crystal	symmetry	theory	result
orthorhombic CsCuSnS3	P222_1, no. 17	r2SCAN+rVV10, for its lowest face	surface energy γ 0.33 J/m²; ionization potential of the surface 4.42 eV
Sr4Hf3Si(BO3)8	P-1	r2SCAN+rVV10, for its lowest face	surface energy γ 0.91 J/m²; ionization potential of the surface 6.13 eV
tetragonal Ba5Sc2NbO9Br2	P4mm, no. 99	r2SCAN+rVV10, for its lowest face	surface energy γ 0.20 J/m²; work function 3.21 eV
rhombohedral CsRbNi9In11	R3m, no. 160	r2SCAN+rVV10, for its lowest face	surface energy γ 0.12 J/m²
tetragonal KBa3Sn2TaO10	P4/mmm, no. 123	r2SCAN, for its lowest face	surface energy γ 0.34 J/m²
trigonal Ti5HgPbB8	P3m1, no. 156	r2SCAN, for its lowest face	surface energy γ 0.33 J/m²; work function 4.58 eV
tetragonal AgGaTe2	P-4m2, no. 115	r2SCAN+rVV10, for its lowest face	surface energy γ 0.36 J/m²; ionization potential of the surface 5.20 eV
tetragonal Li2SrC3	I4/mmm, no. 139	r2SCAN, for its lowest face	surface energy γ 0.89 J/m²; ionization potential of the surface 2.30 eV
Ni16CuSn3GePTeSe	I4mm	r2SCAN, for its lowest face	surface energy γ 0.29 J/m²; work function 4.37 eV
Heusler ScPd2Sn	Fm-3m, no. 225	r2SCAN, for its lowest face	surface energy γ 1.21 J/m²; work function 4.01 eV
tetragonal CsTb7Ni4Cu12Si14Sb2	P4/mmm, no. 123	r2SCAN, for its lowest face	surface energy γ 0.27 J/m²
trigonal Ta12HgGa3SnC8	P3m1, no. 156	r2SCAN, for its lowest face	surface energy γ 0.56 J/m²; work function 4.79 eV
orthorhombic LaY2Ni2CuSi5Se	Pmmn, no. 59	r2SCAN, for its lowest face	surface energy γ 0.18 J/m²; work function 4.42 eV
tetragonal BaSc24S25	I4/m, no. 87	r2SCAN, for its lowest face	surface energy γ 0.44 J/m²; work function 2.05 eV
La2Zr4Ti2N9	C2/m	r2SCAN, for its lowest face	surface energy γ 0.99 J/m²; work function 2.53 eV
tetragonal CaSb2O4	P4_2/mbc, no. 135	r2SCAN, for its lowest face	surface energy γ 0.38 J/m²; ionization potential of the surface 5.88 eV
tetragonal BaTa18Mo16As4	P4/mmm, no. 123	r2SCAN+rVV10, for its lowest face	surface energy γ 0.87 J/m²; work function 3.60 eV
tetragonal NaCaMgZrCo3Si3	P4/nmm, no. 129	r2SCAN+rVV10, for its lowest face	surface energy γ 0.27 J/m²; work function 2.66 eV
Hf10InGa3C6Sb	P3m1	PBEsol, for its lowest face	surface energy γ 0.34 J/m²; work function 4.47 eV
monoclinic Ca3N2	C2/m, no. 12	r2SCAN, for its lowest face	surface energy γ 0.41 J/m²; ionization potential of the surface 1.95 eV
trigonal Sr2Hf3Zn7	P-3m1, no. 164	r2SCAN+rVV10, for its lowest face	surface energy γ 0.41 J/m²; work function 2.97 eV
tetragonal BaMn2Co4Ge2	P4/mmm, no. 123	r2SCAN, for its lowest face	surface energy γ 0.65 J/m²; work function 1.26 eV
trigonal Sc3Ta2TlB8Bi	P3m1, no. 156	r2SCAN, for its lowest face	surface energy γ 0.13 J/m²; work function 4.35 eV
rhombohedral Zr5TlC4Sb	R3m, no. 160	r2SCAN, for its lowest face	surface energy γ 0.32 J/m²; work function 4.72 eV
cubic Na3CuF6	Ia-3, no. 206	r2SCAN+U, for its lowest face	surface energy γ 0.52 J/m²; ionization potential of the surface 7.05 eV
orthorhombic Cs4RbTh10Ga24	Pmm2, no. 25	r2SCAN+rVV10, for its lowest face	surface energy γ 0.11 J/m²; work function 1.98 eV
hexagonal CuTe	P6_3mc, no. 186	r2SCAN+rVV10, for its lowest face	surface energy γ 0.36 J/m²; work function 5.27 eV
Li2Ti3N4	R-3m	r2SCAN, for its lowest face	surface energy γ 0.27 J/m²; work function 2.61 eV
hexagonal K3Rh9In3Sn8	P-6m2, no. 187	r2SCAN+rVV10, for its lowest face	surface energy γ 0.15 J/m²; work function 2.23 eV
rhombohedral LiTaO2	R-3m, no. 166	r2SCAN, for its lowest face	surface energy γ 1.22 J/m²; ionization potential of the surface 1.93 eV
Sc10C3O8	R-3m	r2SCAN, for its lowest face	surface energy γ 0.29 J/m²; work function 4.36 eV
RbTi4TaO2N4	P63/mmc	r2SCAN+rVV10, for its lowest face	surface energy γ 0.24 J/m²; work function 2.73 eV